First-principles data

Eu3ClF6 (No. 176) | HSE | calculated E_g: 0.00 eV
Cs2ScTiO3N (P21/m) | r²SCAN+rVV10 | elastic shear modulus: 30 GPa | E: 76 GPa
Fe8AuB8 (Pmmn) | r²SCAN | E_form: -0.24 eV/atom
SiBCP (No. 160) | r²SCAN+rVV10 | total magnetic moment per atom: 0.00 μ_B/atom
Li6PuZr2N6 (No. 162) | r²SCAN | volumetric mass density: 5.78 g/cm^3 | formation energy ΔE_cp relative to the most competing phases: 11 meV per atom | cohesive energy E_c: 4.74 eV/atom
CsW2O6 (No. 160) | r²SCAN | total magnetic moment per atom: 0.06 μ_B/atom
GeSi2O6 (C2), neutral O vacancy | r²SCAN | change in net magnetic moment per vacancy: 0.00 Bohr magnetons
Li2CaB4C4 (P2/c) | r²SCAN+rVV10 | calculated E_g: 0.57 eV
Cs2LiCuTe2 (P-4m2) | HSE06+D3 | E_form: -0.97 eV/atom
BaZn3Al2 (No. 62) | r²SCAN | compression modulus: 57 GPa
MnAs (P4/nmm) | r²SCAN | maximum atomic magnetic moment μ_max: 3.63 Bohr magnetons | saturation magnetization: 0.00 T | abs(P(E_F)): 0.00 % | ferromagnetic stabilization energy relative to the lowest competing magnetic order: -99 meV per magnetic atom; vs observed: MnAs (NiAs type, P63/mmc): ordered moment 2.7 μB (powder, for Mn, 293 K, magnetic form factor extrapolated to zero scattering vector, neutron diffraction); MnAs (hexagonal, P63/mmc): saturation magnetisation 0.842 T
KNaBa2B12Se2 (No. 119), (001) slab | r²SCAN (remark: may be polar) | γ_surf: 0.57 J/m²
LiGa3Te5 (P213) | r²SCAN+rVV10 | calculated E_g: 1.32 eV
Ac2FeGaO6 (C2/m) | HSE | E_form: -2.74 eV/atom
Ba2SrBi6Ta6O27 (No. 71), (110) slab | r²SCAN | γ_surf: 1.02 J/m²
Zn2PCl (No. 33) | HSE | volume: 22.8 Å³ per atom
Ba3Lu(AsO4)3 (No. 161) | HSE | calculated E_g: 5.57 eV
Zr6In4C3H2 (No. 160), element: In | r²SCAN, initial state alone | site-averaged In 3d5/2 BE (initial-state approximation): 443.87 eV | initial-state ΔE_B of In 3d5/2 (max − min over sites): 0.89 eV
CuS2O7 (No. 15) | r²SCAN+U+rVV10 | elastic shear modulus: 16 GPa | E: 43 GPa
ZrSiAs (No. 129), (001) slab | RPBE | DFT (RPBE) adsorption energy for H*: -0.21 eV
InAl4N5 (Cmc21), interstitial H | r²SCAN | effective volume of one added hydrogen atom: 6.1 Å3 | ΔM_tot of the cell on adding one H atom: 0.97 Bohr magnetons
Sr2Al(PO4)(OH)4 (No. 82) | HSE | minimum vertical separation between the two lowest conduction bands near the CBM (HSE06, up to 5 eV): 1.47 eV
BaTe2 (No. 140) | r²SCAN+rVV10 | volumetric mass density: 5.61 g/cm^3 | formation energy ΔE_cp relative to the most competing phases: -7 meV per atom | cohesive energy E_c: 3.82 eV/atom
TiPt6Sn (No. 166) | r²SCAN | volumetric mass density: 17.67 g/cm^3 | formation energy ΔE_cp relative to the most competing phases: 11 meV per atom | cohesive energy E_c: 5.91 eV/atom | total density of states (TDOS) at E_F: 0.26 per eV per atom
NbTe2I2 (No. 2), element: Nb | r²SCAN+U+V | average linear-response Hubbard U (r2SCAN): 3.39 eV | average metal–ligand intersite Hubbard V from linear response (r2SCAN): 0.20 eV
V (No. 229), (100) slab | r²SCAN | γ_surf: 2.60 J/m²; vs observed: V (bcc, Im-3m): mean surface energy 2.5 J/m²
Ti6Al2O (No. 225), H in an interstitial position | a hydrogen-like model (on r²SCAN's band mass) (remark: a hydrogen-like estimate) | donor level below the CBM: 0.00 eV | deepest defect level measured from the nearest band edge: 0.00 eV
LiTa3Os4 (No. 141), (111) slab | r²SCAN | work function Φ: 4.24 eV
CsLa8Au2Ge2As5Te2 (No. 164) | r²SCAN+rVV10 | compression modulus: 58 GPa
EuCu11SiO4(PO4)3 (No. 8) | r²SCANh (remark: the magnetic order is undecided) | maximum atomic magnetic moment μ_max: 6.71 Bohr magnetons | saturation magnetization: 0.21 T
Cs8MnSn8I7O48 (No. 149) | r²SCANh (remark: the magnetic order is undecided) | total magnetic moment per atom: 0.00 μ_B/atom
Na3BiO4 (No. 13) | r²SCAN+rVV10 | volumetric mass density: 5.56 g/cm^3 | formation energy ΔE_cp relative to the most competing phases: -76 meV per atom | cohesive energy E_c: 3.74 eV/atom